crystal, symmetry, method, result
lithium magnesium orthosilicate, I-4, hybrid DFT (HSE06), theoretical Eg^dir 7.33 eV; ρ 2.63 g cm⁻³; energy above the lowest-energy combination of other phases 26 meV per atom
3R-zirconium dichloride, -, hybrid DFT (HSE06), theoretical Eg^dir 2.11 eV
F2OP2Si, P1, hybrid DFT (HSE06), theoretical Eg^dir 1.20 eV
tetraphosphorus pentasulfide, P21/m, hybrid DFT (HSE06), theoretical Eg^dir 3.17 eV
In6Se7Te2, Cm, hybrid DFT (HSE06), theoretical Eg^dir 1.76 eV
lead formate, P21/c, hybrid DFT (HSE06), theoretical Eg^dir 5.04 eV
hafnium oxydifluoride, P3121, hybrid DFT (HSE06), theoretical Eg^dir 7.03 eV
LuNaTe2, R-3m, hybrid DFT (HSE06), theoretical Eg^dir 3.23 eV